When Pb$_5$S$_2$Se$_2$Te in Amm2, no. 38 is calculated with PBEsol, the energy measured from that of the I4mm ordering with an unlike-pair fraction of 60% is 0.002 meV per atom.